Simulation summary

r²SCAN+D4 run on antifluorite magnesium methanide, +2.25% biaxial (110) strain at constant perpendicular cell length finished: εs = 17
optB88-vdW run on Ti3AlC (space group Pm-3m) (remark: doubtful: it includes the strain energy of another functional's geometry) finished: E_form = -0.7 eV atom⁻¹
rev-vdW-DF2 run on Ti2MoGa (space group P4/mmm) finished: volume per atom = 16 Å³/atom
HSE06 run on strontium dioxide (SrO2) (space group Pna21), with the lattice vectors of CaO2 finished: calculated band gap Eg = 5.9 eV
r2SCAN run on SnHfSiGeO7 (space group P1) finished: E_form = -2.5 eV atom⁻¹
rev-vdW-DF2 run on γ-InSe (space group R3m), +2.4% biaxial strain in the (0001) plane finished: volume per atom = 31 Å³/atom
LDA run on Li2AuCu3 (space group P4/mmm), with the lattice vectors of Pd2AuCu3 finished: near-Fermi-level density of states (DOS, window half-width ≈ 0.2 eV) = 0.313 states/eV per atom
PBEsol run on VW2 (space group I4/mmm), [001]–[110] shear strain: +3% finished: lowest zone-centre optic mode frequency (negative when imaginary) = 165.2 cm⁻¹
PET-OMAD-S+D3(BJ) (machine-learned potential) run on ordered W0.5Mo0.5S2 (space group P-6m2), [11-20] axis strained uniaxially by -2% finished: strain energy = 4.870 meV per atom, uniaxial stress (tension positive) = -4.879 GPa
r2SCAN run on ordered Ga0.25Al0.75As (space group P-4m2) finished: volume per atom = 23 Å³/atom
MACE-MPA-0 (machine-learned potential) run on ordered Ge0.875Si0.125 (space group Cm) finished: volume per atom = 23 Å³/atom
HSE06 run on HgAl2SeTe3 (space group P1) (remark: without LO-TO splitting) finished: highest Γ-point phonon frequency = 352 cm⁻¹
r2SCAN run on ordered Ta0.5Nb0.5Pd (space group P4mm) (remark: without LO-TO splitting) finished: highest Γ-point phonon frequency = 218 cm⁻¹
sX-LDA run on LN (LiNbO3) (space group P4mm) finished: calculated smallest valence-to-conduction band gap at the same k-point = 4.059 eV [measured: LiNbO3 (R3c): smallest direct gap = 3.9 eV (single crystal, 298 K, direct transition)]
rVV10 run on TeSe2 (space group C2/m), +2% uniaxial strain along [001], other dimensions held (remark: without LO-TO splitting) finished: highest Γ-point phonon frequency = 173 cm⁻¹
HSE06+BSE run on ZrHf2O6 (space group Cm) finished: binding energy E_bind of the lowest momentum-direct exciton = 0.863 eV, excitation energy of the lowest-lying bright excitonic state = 5.017 eV, n(589 nm) with excitonic effects = 2.171